Calculated properties

DFT (r2SCAN) gives the (013) surface plane of CoFeZr in Imma, #74 a surface energy of 2.3 J/m2.
hybrid DFT (HSE06) predicts that Ti4Pb5O13 in Pmmn, #59 has a calculated band gap of 3.2 eV.
DFT (r2SCAN) predicts that In2Ba2O5 in Ima2, #46 has a shear modulus of 42 GPa and a Young's modulus of 111 GPa.
r2SCAN+rVV10 predicts that Al8O7Cl8 in Pmm2, #25 has a volume of 15 Å³/atom.
r2SCAN+D4 predicts that WTa4Se2 in I4/mmm, #139 has a calculated band gap of 0.0 eV.
r2SCAN+rVV10 gives the (110) surface plane of GeSeS in I212121, #24 a surface energy of 0.5 J/m2.
r2SCAN+rVV10 gives Cd14TiSe16 in Pma2 a shear modulus of 13 GPa and a Young's modulus of 36 GPa.
DFT (r2SCAN) gives ZnBeSi2As4 in P-42c, #112 a shear modulus of 56 GPa and a Young's modulus of 136 GPa.